Calculated properties

With transition-state theory on rev-vdW-DF2//r²SCAN+rVV10, we obtain for tetrakis(dimethylamido)hafnium adsorbed on a full inhibitor layer of (dimethylamino)trimethylsilane (bound by SiMe3(NMe2) + H* → SiC3H9* + C2H7N; 3.4 per nm²), less one molecule per cell, on amorphous InGaZnO4 with 6.9 OH per nm² (1.16 nm² cell, gas at 10 Pa) (remark: not checked against measurements; one patch of a glass that a learned potential made; the slab has a lower form; with estimated vibrations) a log10 θ$_{mol}$,eq (fractional, non-reactive) at 250 °C of -9.5.
Calculations on La-doped rutile TiO$_2$ with 4 La replacing Ti and 2 O vacancies per 8 formula units (lowest arrangement found, stress-free, space group Cc, the ideal rutile cell's axes a ≤ b) with DFT (LDA) (remark: the same calculation in r2SCAN+rVV10 missed its lab check; the rutile cell is probably only metastable; the rutile cell is partly reconstructed; undoped rutile TiO2 comes out much too soft) yield a soft-mode frequency along the a axis of 127 cm-1, a soft-mode frequency along the b axis of 127 cm-1, a soft-mode wavenumber along c of 146 cm-1, a proportion of the ionic dielectric response along a arising from the soft phonon of 0.17, a soft-mode dielectric strength normalised to the sum over all polar phonons (E ∥ b) of 0.17 and a ratio of the soft-mode dielectric strength to the ionic permittivity along c of 0.14.